H2O adsorbed on the Ru(10-11) surface
functional: rev-vdW-DF2
remark: this method missed its lab check on binding energies
harmonic free energy of adsorption at 10 Pa and 200 °C: 0.41 eV
harmonic free energy of adsorption at 10 Pa and 300 °C: 0.61 eV
harmonic free energy of adsorption at 10 Pa and 400 °C: 0.82 eV

aqueous reaction of H2SO4 with Ti(OH)3-NHTi(OH)3 (a model cluster for the oxidised surface of titanium nitride) that breaks the Ti–N bond, 3 further explicit waters, etchant at 1 mol/L, its parts already together, a path on which the metal first binds the new group
functional: PBE0-D3(BJ)/SMD//B3LYP-D4
remark: this method missed its lab check; includes the metal's uptake of water; the metal may hold too few waters; forms with a further bridge, which can be much lower, were left out
relative Gibbs energy of the pre-reactive complex (25 °C, separated reactants as zero): -50.0 kJ mol⁻¹
ΔG‡(TS1) vs. separated reactants (Ti–O formation, 25 °C): -38.1 kJ mol⁻¹
relative free energy ΔG of IM1 at 25 °C (bond still intact, new ligand other than water at the metal centre, separated reactants taken as zero): -85.6 kJ mol⁻¹
Gibbs free energy change ΔG on going from the separated reactants to the second TS (Ti–O bond formation) at 25 °C: -57.5 kJ mol⁻¹
Gibbs free energy of the second intermediate (bond intact, new non-water ligand on the metal) relative to the separated reactants at 25 °C: -82.9 kJ mol⁻¹
relative free energy of the product complex (PC) at 25 °C, with the sum of the isolated reactants set to zero: -127.2 kJ mol⁻¹

gas-phase dissociation ZnMe(OSiMe3)⁺ → ZnMe⁺ + OSiMe3
functional: ωB97M-V//ωB97X-D3(BJ)
remark: not checked against measurements
energy of dissociation at 0 K: 3.10 eV

amorphous GaZnO_x (Ga/Zn = 1/2), Ga atom (bonded to 4 O; 3.61 Å from the defect) at an O vacancy holding one H (charge +1; as H on metal; the missing O was bonded to 2 Ga and 2 Zn; nearest metals Ga at 1.7 Å, Zn at 2.5 Å, Zn at 2.7 Å, Zn at 3.4 Å and Ga at 3.6 Å)
functional: HSE06 on r2SCAN geometries
remark: such values missed their lab check; a learned potential made the glass; includes a lasting rearrangement of the glass; the sign means little, as η is near 1
nuclear quadrupole coupling constant C_Q of ⁷¹Ga: -7.5 MHz